DFT results

Zr6CuAs2 [P-62m]
functional: r2SCAN
density ρ: 7.10 g/cm3
ΔE vs. competing phases: 21 meV per atom
cohesive energy per atom: 5.60 eV per atom
DOS at E$_F$: 0.82 per eV per atom

OsSi$_2$ [Fm$\bar{3}$m]
functional: PBE
density ρ: 8.74 g/cm3
ΔE vs. competing phases: 330 meV per atom
cohesive energy per atom: 5.95 eV per atom
DOS at E$_F$: 0.67 per eV per atom
experiment: OsSi2 (orthorhombic, Cmce): density 9.66 g/cm³ (X-ray density, X-ray diffraction)

BaBeSi [P63/mmc]
functional: r²SCAN+rVV10
density ρ: 4.00 g/cm3
ΔE vs. competing phases: 127 meV per atom
cohesive energy per atom: 3.89 eV per atom
DOS at E$_F$: 0.34 per eV per atom

GdIrGe$_2$ [Immm]
functional: r2SCAN
density ρ: 10.71 g/cm3
cohesive energy per atom: 5.57 eV per atom
DOS at E$_F$: 0.31 per eV per atom

NaTl$_2$BiF$_6$ [Fm$\bar{3}$m]
functional: r²SCAN+rVV10
density ρ: 7.16 g/cm3
ΔE vs. competing phases: 49 meV per atom
cohesive energy per atom: 3.75 eV per atom

Cs$_2$LaIO$_6$ [Fm$\bar{3}$m]
functional: r²SCAN+rVV10
density ρ: 6.37 g/cm3
cohesive energy per atom: 4.30 eV per atom

KHSO$_4$ [P2$_1$/c]
functional: r²SCAN+rVV10
density ρ: 2.48 g/cm3
ΔE vs. competing phases: 13 meV per atom
cohesive energy per atom: 4.23 eV per atom
experiment: KHSO4 (mercallite, Pbca): density 2.322 g/cm³

Cs$_3$FeO$_4$ [P$\bar{4}$2m]
functional: r²SCAN+U
density ρ: 2.32 g/cm3
ΔE vs. competing phases: 115 meV per atom

NiFe$_3$V$_2$O$_8$ [C2/m]
functional: r2SCAN
density ρ: 5.21 g/cm3
ΔE vs. competing phases: 14 meV per atom
cohesive energy per atom: 5.57 eV per atom
DOS at E$_F$: 0.19 per eV per atom

CsSbAsF$_7$ [P2$_1$]
functional: r²SCAN+D3
density ρ: 4.07 g/cm3
ΔE vs. competing phases: 38 meV per atom

Ni$_2$ScMoO$_6$ [P1]
functional: r²SCAN+U
density ρ: 5.48 g/cm3

SeOBrCl [P$\bar{1}$]
functional: r²SCAN+D4
density ρ: 3.29 g/cm3
ΔE vs. competing phases: 27 meV per atom

KFeBO$_4$ [C2]
functional: r²SCAN+U
density ρ: 2.76 g/cm3
ΔE vs. competing phases: 87 meV per atom

Mn$_2$WSi [Fm$\bar{3}$m]
functional: PBE
density ρ: 11.00 g/cm3
ΔE vs. competing phases: 14 meV per atom
cohesive energy per atom: 5.46 eV per atom
DOS at E$_F$: 0.33 per eV per atom

NbW$_8$Cr [R3m]
functional: r2SCAN
density ρ: 17.10 g/cm3
ΔE vs. competing phases: 56 meV per atom
cohesive energy per atom: 7.33 eV per atom
DOS at E$_F$: 0.40 per eV per atom

CaMgSi [Pnma]
functional: r2SCAN
density ρ: 2.25 g/cm3
ΔE vs. competing phases: -80 meV per atom
cohesive energy per atom: 3.33 eV per atom

K$_2$PtH$_4$ [P4/mmm]
functional: r2SCAN
density ρ: 3.68 g/cm3
ΔE vs. competing phases: 16 meV per atom
cohesive energy per atom: 2.86 eV per atom

Br [Cmcm]
functional: r²SCAN+D3
density ρ: 4.20 g/cm3
ΔE vs. competing phases: 120 meV per atom
DOS at E$_F$: 0.29 per eV per atom
experiment: Br2 (solid, Cmce): density 4.05 g/cm³ (solid)

FeCrF$_6$ [P2$_1$/c]
functional: r²SCAN+U
density ρ: 3.80 g/cm3
ΔE vs. competing phases: 2 meV per atom

LuVB4 [P6/mmm, #191]
functional: r2SCAN
density ρ: 8.07 g/cm3
cohesive energy per atom: 6.42 eV per atom
DOS at E$_F$: 0.204 per eV per atom

OsBr$_2$Cl$_2$ [P$\bar{3}$1m]
functional: r2SCAN
density ρ: 4.80 g/cm3
ΔE vs. competing phases: 47 meV per atom
cohesive energy per atom: 3.06 eV per atom

CsMnTiOF5 [Imma]
functional: r²SCAN+U
density ρ: 3.95 g/cm3
ΔE vs. competing phases: 20 meV per atom

Pu2O3 [P-3m1]
functional: r2SCAN
density ρ: 11.91 g/cm3
cohesive energy per atom: 6.37 eV per atom
experiment: density 11.2 g/cm³ (hexagonal, theoretical density)

PbSnMo2S6 [Pc]
functional: r2SCAN
density ρ: 5.32 g/cm3
ΔE vs. competing phases: 24 meV per atom
cohesive energy per atom: 4.30 eV per atom

SrHgPb [P6$_3$mc]
functional: r2SCAN
density ρ: 8.98 g/cm3
ΔE vs. competing phases: -39 meV per atom
cohesive energy per atom: 2.28 eV per atom
DOS at E$_F$: 0.12 per eV per atom

Ac2MnSiO6 [Fm-3m]
functional: r2SCAN
density ρ: 8.69 g/cm3
ΔE vs. competing phases: 73 meV per atom
cohesive energy per atom: 6.38 eV per atom

antifluorite Li2Se [Fm-3m]
functional: r2SCAN
density ρ: 2.88 g/cm3
ΔE vs. competing phases: -338 meV per atom
cohesive energy per atom: 3.32 eV per atom
experiment: density 2.91 g/cm³, cohesive energy 3.34 eV per atom (heats of formation)

ilmenite AgSbO$_3$
functional: r2SCAN
density ρ: 6.67 g/cm3
ΔE vs. competing phases: 19 meV per atom
cohesive energy per atom: 3.92 eV per atom

NaPt$_2$CrO$_6$ [P6$_3$/mcm]
functional: r²SCAN+U
density ρ: 6.70 g/cm3
ΔE vs. competing phases: 44 meV per atom

La3Y4Ni3 [P63mc]
functional: PBEsol
density ρ: 6.25 g/cm3
DOS at E$_F$: 1.24 per eV per atom

CsFeF$_3$ [Cmmm]
functional: r²SCAN+U
density ρ: 5.24 g/cm3
ΔE vs. competing phases: 20 meV per atom

pyroxene-type BiGaO$_3$
functional: r2SCAN
density ρ: 7.80 g/cm3
ΔE vs. competing phases: 16 meV per atom
cohesive energy per atom: 4.41 eV per atom